Calculated properties

According to Stillinger-Weber (force field), a 2D sheet of WMoS₄ (-1.5% uniaxial strain in its plane, at right angles to a shortest lattice vector) has an energy relative to the unstrained structure of 2.200 meV atom⁻¹ and an in-plane uniaxial stress (+ tensile, − compressive) of -1.674 N/m.
According to PBEsol, Cs3ZnCl5 (I4/mcm) (-3% uniaxial strain along [110]) has an energy relative to the unstrained structure of 1.982 meV atom⁻¹ and a uniaxial stress σ (positive in tension) of -0.573 GPa.
According to PBE, Pd₆Ge₂Si (P6̄2m, No. 189) (+2.4% biaxial strain in the (0001) plane) (remark: doubtful) has an energy relative to the unstrained structure of 7.272 meV atom⁻¹.
At the LDA level, Mg3Sb2 (P-3m1) (-0.8% uniaxial strain along [0001]) shows an energy relative to the unstrained structure of 0.404 meV atom⁻¹ and a uniaxial stress σ (positive in tension) of -0.625 GPa.
At the PET-MAD-S 1.6 (machine-learned potential) level, ScVSiGe (Pmc2₁, No. 26) (-2.4% biaxial strain in the (100) plane) shows an energy relative to the unstrained structure of 13.36 meV atom⁻¹ and an average in-plane normal stress (+ tensile, − compressive) of -5.818 GPa.
At the GFN1-xTB (tight binding) level, Al4SbAs3 (P-43m) (+1.5% biaxial strain in the (001) plane, other dimensions held) shows an energy relative to the unstrained structure of 4.486 meV atom⁻¹ and an average in-plane normal stress (+ tensile, − compressive) of 2.034 GPa.
According to LDA, TaAl5 (R-3c) (+2.25% uniaxial strain along [0001]) (remark: doubtful) has an energy relative to the unstrained structure of 5.876 meV atom⁻¹.
According to MEAM (force field), C₃Si₂ (R3m, No. 160) (-3% biaxial strain in the (11-20) plane) has an energy relative to the unstrained structure of 18.38 meV atom⁻¹ and an average in-plane normal stress (+ tensile, − compressive) of -14.73 GPa.
At the PBEsol level, AlSb (-2.4% uniaxial strain along [110], other dimensions held) shows an energy relative to the unstrained structure of 5.304 meV atom⁻¹ and a uniaxial stress σ (positive in tension) of -2.472 GPa.
At the PET-OMAD-S+D3(BJ) (machine-learned potential) level, MoSeTe (P3̄m1, No. 164) (+3% biaxial strain in the (0001) plane, other dimensions held) shows an energy relative to the unstrained structure of 23.19 meV atom⁻¹ and an average in-plane normal stress (+ tensile, − compressive) of 5.756 GPa.
According to GFN1-xTB (tight binding), hcp Ir (P6₃/mmc, No. 194) (-3% biaxial strain in the (11-20) plane) has an energy relative to the unstrained structure of 34.24 meV atom⁻¹ and an average in-plane normal stress (+ tensile, − compressive) of -12.09 GPa.
At the PET-OMAD-S (machine-learned potential) level, InGaO₃ (Cm, No. 8) (+3% biaxial strain in the (100) plane, other dimensions held) shows an energy relative to the unstrained structure of 22.32 meV atom⁻¹ and an average in-plane normal stress (+ tensile, − compressive) of 9.191 GPa.
At the rigid-ion Morse (force field) level, MgZn₅O₆ (Cm, No. 8) (+0.8% biaxial strain in the (001) plane) shows an energy relative to the unstrained structure of 0.761 meV atom⁻¹ and an average in-plane normal stress (+ tensile, − compressive) of 1.297 GPa.
At the MACE-MPA-0 (machine-learned potential) level, LuScSi₂O₇ (C2, No. 5) (-1.5% biaxial strain in the (001) plane) shows an energy relative to the unstrained structure of 4.034 meV atom⁻¹ and an average in-plane normal stress (+ tensile, − compressive) of -3.542 GPa.
At the r²SCAN level, GaP (R-3m) (+0.75% biaxial strain in the (0001) plane) shows an energy relative to the unstrained structure of 1.340 meV atom⁻¹ and an average in-plane normal stress (+ tensile, − compressive) of 1.413 GPa.
According to PBEsol, LiNiO₂ (C2/m, No. 12) (+3% biaxial strain in the (100) plane) (remark: doubtful) has an energy relative to the unstrained structure of 11.20 meV atom⁻¹.
At the PBE+D3(BJ) level, orthorhombic MgGeN₂ (-2% biaxial strain in the (001) plane) shows an energy relative to the unstrained structure of 9.950 meV atom⁻¹ and an average in-plane normal stress (+ tensile, − compressive) of -6.805 GPa.
According to Tersoff (force field), C₅Si (P3m1, No. 156) (-1.5% biaxial strain in the (0001) plane) has an energy relative to the unstrained structure of 47.83 meV atom⁻¹ and an average in-plane normal stress (+ tensile, − compressive) of -48.03 GPa.
According to PBE, Ba3Cd2As4 (C2/m) (-1% biaxial strain in the (100) plane) has an energy relative to the unstrained structure of 1.747 meV atom⁻¹ and an average in-plane normal stress (+ tensile, − compressive) of -0.893 GPa.
According to PBE+D3(BJ), CdSn₅O₆ (Cm, No. 8) (+1.5% uniaxial strain along [100]) has an energy relative to the unstrained structure of 0.843 meV atom⁻¹ and a uniaxial stress σ (positive in tension) of 1.111 GPa.
According to PBE+D3(BJ), LiInO₂ (R3̄m, No. 166) (+1.5% uniaxial strain along [0001], other dimensions held) has an energy relative to the unstrained structure of 1.083 meV atom⁻¹ and a uniaxial stress σ (positive in tension) of 2.069 GPa.
At the r²SCAN level, Sn₃Ge₄Te₇ (C2/m, No. 12) (-3% biaxial strain in the (010) plane) (remark: doubtful) shows an energy relative to the unstrained structure of 19.27 meV atom⁻¹.
According to EAM (force field), WMo₆ (R3̄, No. 148) (-3% biaxial strain in the (0001) plane) has an energy relative to the unstrained structure of 40.85 meV atom⁻¹ and an average in-plane normal stress (+ tensile, − compressive) of -14.01 GPa.
According to PBE, WO₃ (P4̄2₁m, No. 113) (-1.2% biaxial strain in the (001) plane) has an energy relative to the unstrained structure of 3.102 meV atom⁻¹ and an average in-plane normal stress (+ tensile, − compressive) of -2.962 GPa.
At the rigid-ion Morse (force field) level, SrSnO₃ (R3̄, No. 148) (-3% uniaxial strain along [0001]) shows an energy relative to the unstrained structure of 5.126 meV atom⁻¹ and a uniaxial stress σ (positive in tension) of -3.644 GPa.
At the CHGNet 0.3.0 (machine-learned potential) level, Co₃Pt₂Ni₃ (P4̄m2, No. 115) (+1% biaxial strain in the (001) plane) shows an energy relative to the unstrained structure of 0.798 meV atom⁻¹ and an average in-plane normal stress (+ tensile, − compressive) of 1.041 GPa.
According to EDIP (force field), Si (Ia3̄, No. 206) (-2% biaxial strain in the (001) plane) has an energy relative to the unstrained structure of 2.992 meV atom⁻¹ and an average in-plane normal stress (+ tensile, − compressive) of -1.357 GPa.
At the SevenNet-l3i5+D3(BJ) (machine-learned potential) level, trigonal Te (P3₂21, No. 154) (+3.6% uniaxial strain along [0001], other dimensions held) (remark: doubtful: it relaxed to a cell whose proportions differ from the given one's by over 8%) shows an energy relative to the unstrained structure of 7.199 meV atom⁻¹ and a uniaxial stress σ (positive in tension) of 0.917 GPa.
At the SevenNet-0+D3(BJ) (machine-learned potential) level, cubic perovskite PbGeO₃ (+2% uniaxial strain along [001], other dimensions held) shows an energy relative to the unstrained structure of 3.345 meV atom⁻¹ and a uniaxial stress σ (positive in tension) of 4.481 GPa.
According to PBE+D3(BJ), LiNaO (P4/nmm, No. 129) (-1.6% biaxial strain in the (001) plane) has an energy relative to the unstrained structure of 2.145 meV atom⁻¹ and an average in-plane normal stress (+ tensile, − compressive) of -2.244 GPa.
At the PBE level, GeSiN₂O (Cm, No. 8) (-1.5% uniaxial strain along [100], other dimensions held) shows an energy relative to the unstrained structure of 2.063 meV atom⁻¹ and a uniaxial stress σ (positive in tension) of -3.075 GPa.
At the PBE level, Ge3Si3N8 (Pm) (-0.5% uniaxial strain along [100]) shows an energy relative to the unstrained structure of 0.245 meV atom⁻¹ and a uniaxial stress σ (positive in tension) of -1.230 GPa.